C₁₉H₁₅FeNO₃ (P1̄) was studied in r²SCAN+rVV10 shifted to the HSE06 gap, where its refractive index at 589 nm (at 37° from b) equals 1.77, its refractive index at 589 nm (at 29° from a) equals 1.91 and its refractive index at 589 nm (at 43° from c) equals 2.14.